| Formula | Space group | Theory | Minimum distance between any two atoms [Å] |
|---|---|---|---|
| monoclinic Ag2BrI | C2/m | PBE | 2.792 |
| monoclinic Al4Cu | C2/m | PBE | 2.670 |
| TiW | P21/m | PBEsol | 2.679 |
| monoclinic InScN2 | C2/m | PBEsol | 2.188 |
| monoclinic zinc metasilicate | C2/m | PBE | 1.664 |
| monoclinic zirconium dioxide | P21/c | PBE | 2.057 |
| AlB2N3 | Cm | PBE | 1.479 |
| Fe5Co2Ni3 | P2/m | PBEsol | 2.471 |
| Sc3AlN4 | C2/m | PBEsol | 2.120 |
| HfZrN2 | C2/m | PBE | 2.269 |
| monoclinic Sc2Sb2SeTe5 | Cm | PBEsol | 2.653 |
| monoclinic silicon carbide | Cm | PBE | 1.537 |